Compound & Symmetry & System & Functional & Remark & Surface energy γ [J m-2] \\
\hline
(010) triclinic WGa₇Si₈O₂₈ surface & #1 & - & DFT (r2SCAN) & may be polar & 1.1 \\
(010) orthorhombic ordered Mg₀.₇₅Zn₀.₂₅Te surface & #25 & - & r2SCAN+rVV10 & - & 0.4 \\
InAlTe3 & Cc & (010) surface & DFT (r2SCAN) & - & 0.3 \\
(001) orthorhombic Am₂MnN₃ surface & #71 & - & DFT (r2SCAN) & - & 1.2 \\
(112) orthorhombic WVZr surface & #74 & - & DFT (r2SCAN) & - & 2.6 \\
(201) orthorhombic Zr₂Te surface & #62 & - & DFT (r2SCAN) & - & 1.2 \\
(011̄) triclinic CrSi₈As₇S₈ surface & #1 & - & r2SCAN+rVV10 & may be polar & 0.3 \\
(001) orthorhombic RuB₄ surface & #59 & - & r2SCAN+rVV10 & - & 2.7 \\
(001) orthorhombic CrOF surface & #59 & - & r2SCAN+U+rVV10 & - & 0.2 \\
(211) chalcopyrite-type SnZnP₂ surface & - & - & DFT (r2SCAN) & - & 0.8 \\
SrRhPtSn2 & P4/nmm & (100) surface & DFT (r2SCAN) & - & 1.0 \\
(001) monoclinic Sn₆In₅ surface & #12 & - & RPBE & perhaps lowered by a distortion & 0.2 \\
(211) cubic AlCo₄Mn₃ surface & #229 & - & DFT (r2SCAN) & - & 2.7 \\
(011̄1) trigonal Hf₂N surface & #164 & - & DFT (r2SCAN) & - & 1.8 \\
Zr13Zn2 & P-1 & (111) surface & DFT (r2SCAN) & - & 1.8 \\
(010) triclinic BiAg₂KS₃ surface & #2 & - & r2SCAN+rVV10 & - & 0.4 \\